sodium indium selenide (NaInSe$_{2}$) [R$\bar{3}$m, #166], (11$\bar{2}$0) surface, 4.0 Å film; PBEsol; electron affinity χ: 3.38 eV